Formula; Symmetry; Functional; Result; measured
In4As3Te; I-42m; r²SCAN+rVV10; "crystal density 5.41 g cm⁻³; formation energy with respect to competing phases 108 meV/atom; E_coh 3.05 eV per atom; DOS at EF 0.30 per eV per atom"; -
FeCo3Si8; Pm-3m; r2SCAN meta-GGA; "crystal density 5.03 g cm⁻³; formation energy with respect to competing phases 54 meV/atom; E_coh 5.00 eV per atom; DOS at EF 0.49 per eV per atom"; -
Ta2W6CoAl; Pmma; r2SCAN meta-GGA; "crystal density 16.50 g cm⁻³; formation energy with respect to competing phases 83 meV/atom; E_coh 7.31 eV per atom; DOS at EF 0.37 per eV per atom"; -
LiMgAlS3; Cc; r2SCAN meta-GGA; "crystal density 2.05 g cm⁻³; formation energy with respect to competing phases 22 meV/atom; E_coh 4.14 eV per atom"; -
Ra2Ba2O(O2)3; Cmmm; r²SCAN+rVV10; "crystal density 6.82 g cm⁻³; formation energy with respect to competing phases 53 meV/atom; E_coh 4.69 eV per atom"; -
La3NiBi; Pnma; r2SCAN meta-GGA; "crystal density 7.31 g cm⁻³; formation energy with respect to competing phases -23 meV/atom; E_coh 4.43 eV per atom; DOS at EF 0.28 per eV per atom"; -
Rb3Ga5As14; P23; r²SCAN+rVV10; "crystal density 4.99 g cm⁻³; formation energy with respect to competing phases 191 meV/atom; E_coh 2.97 eV per atom"; -
Y2CuScO6; P-1; r2SCAN meta-GGA; "crystal density 5.20 g cm⁻³; formation energy with respect to competing phases 40 meV/atom; E_coh 6.37 eV per atom"; -
scheelite-type CaZnF4; -; r2SCAN meta-GGA; "crystal density 3.97 g cm⁻³; formation energy with respect to competing phases 13 meV/atom; E_coh 4.58 eV per atom"; -
RaCoAl4; Pmma; r2SCAN meta-GGA; "crystal density 5.07 g cm⁻³; formation energy with respect to competing phases 83 meV/atom; E_coh 3.70 eV per atom; DOS at EF 0.45 per eV per atom"; -
GeNb2Mo2S8; P21/c; r²SCAN+rVV10; "crystal density 4.73 g cm⁻³; formation energy with respect to competing phases 19 meV/atom; E_coh 5.19 eV per atom"; -
Cu16CdBe7SnSi7Te32; P-42m; HSEsol; "crystal density 5.79 g cm⁻³; formation energy with respect to competing phases 26 meV/atom"; -
NaGa3Ge; P4/mmm; r2SCAN meta-GGA; "crystal density 4.99 g cm⁻³; formation energy with respect to competing phases 44 meV/atom; E_coh 2.82 eV per atom; DOS at EF 0.24 per eV per atom"; -
As2S11; P1; r²SCAN+D4; "crystal density 2.46 g cm⁻³; formation energy with respect to competing phases 14 meV/atom"; -
Hf3OsSi3; Cmcm; r2SCAN meta-GGA; "crystal density 11.66 g cm⁻³; formation energy with respect to competing phases 28 meV/atom; E_coh 6.74 eV per atom; DOS at EF 0.48 per eV per atom"; -
Nb2Pt3; I4/mmm; r2SCAN meta-GGA; "crystal density 15.72 g cm⁻³; E_coh 6.32 eV per atom; DOS at EF 0.871 per eV per atom"; -
LiCuSiS3; P42/mnm; r²SCAN+rVV10; "crystal density 2.68 g cm⁻³; formation energy with respect to competing phases 160 meV/atom; E_coh 4.02 eV per atom"; -
Ba12Ga3AlTe2O24; Pm; r²SCAN+rVV10; "crystal density 6.47 g cm⁻³; formation energy with respect to competing phases 28 meV/atom; E_coh 5.36 eV per atom"; -
NbW2Au; P4/nmm; r2SCAN meta-GGA; "crystal density 16.36 g cm⁻³; E_coh 6.46 eV per atom; DOS at EF 0.648 per eV per atom"; -
TiFe5Si2; R-3m; r2SCAN meta-GGA; "crystal density 7.25 g cm⁻³; E_coh 4.98 eV per atom; DOS at EF 0.223 per eV per atom"; -
ZrCuGe; Pnma; GGA-PBEsol; "crystal density 7.99 g cm⁻³; formation energy with respect to competing phases -40 meV/atom; DOS at EF 0.43 per eV per atom"; -
Zr3Mn2Ge3; Cmcm; r2SCAN meta-GGA; "crystal density 7.08 g cm⁻³; formation energy with respect to competing phases 62 meV/atom; E_coh 5.09 eV per atom; DOS at EF 0.41 per eV per atom"; -
Fe12Rh16Ga3; Fm-3m; r2SCAN meta-GGA; "crystal density 9.90 g cm⁻³; formation energy with respect to competing phases 38 meV/atom; E_coh 5.20 eV per atom; DOS at EF 0.42 per eV per atom"; -
Th5Pt2In4; Pbam; r2SCAN meta-GGA; "crystal density 11.35 g cm⁻³; formation energy with respect to competing phases 23 meV/atom; E_coh 5.36 eV per atom; DOS at EF 0.66 per eV per atom"; -
Ba6SrNi2W3O18; P-3m1; r2SCAN meta-GGA; "crystal density 7.32 g cm⁻³; formation energy with respect to competing phases 16 meV/atom; E_coh 6.01 eV per atom"; -
K2NbO3Cl; I4mm; r2SCAN meta-GGA; "crystal density 3.15 g cm⁻³; formation energy with respect to competing phases 74 meV/atom; E_coh 5.11 eV per atom"; -
Ni5Al2O8; C2/m; r²SCAN+U; "crystal density 5.65 g cm⁻³; formation energy with respect to competing phases 54 meV/atom"; -
AsS3; P1; r²SCAN+rVV10; "crystal density 2.73 g cm⁻³; E_coh 3.13 eV per atom"; -
LaAsS; Pnma; r2SCAN meta-GGA; "crystal density 5.60 g cm⁻³; formation energy with respect to competing phases -95 meV/atom; E_coh 5.16 eV per atom"; -
CoNi; P4/nmm; r2SCAN meta-GGA; "crystal density 9.20 g cm⁻³; formation energy with respect to competing phases 27 meV/atom; E_coh 4.69 eV per atom; DOS at EF 0.83 per eV per atom"; -
Ca2Ta3N6; C2/m; r2SCAN meta-GGA; "crystal density 8.29 g cm⁻³; formation energy with respect to competing phases 26 meV/atom; E_coh 6.55 eV per atom; DOS at EF 0.22 per eV per atom"; -
Na2SO4; Fddd; r2SCAN meta-GGA; "crystal density 2.73 g cm⁻³; formation energy with respect to competing phases 8 meV/atom; E_coh 4.30 eV per atom"; Na2SO4 (thenardite, Fddd): density 2.698 g/cm³